DFT results

We ran SevenNet-0 (machine-learned potential) on BaSrNi2Sn2 [Cm] (1 + 1 superlattice) and found that its shear modulus (Hill average) is 15.54 GPa, its Young's modulus (Hill average) is 40.30 GPa, its highest zone-centre vibration of the computed cell is 193.5 cm⁻¹, its Poisson's ratio (Hill average) is 0.297, its longitudinal speed of sound in a polycrystal is 2.998 km/s and its transverse speed of sound in a polycrystal is 1.611 km/s. We ran DFT (r2SCAN) on cubic VN and found that its calculated band gap is 0.0 eV. In the lab, it shows a band gap of 0 eV (NaCl type, a metal, no gap).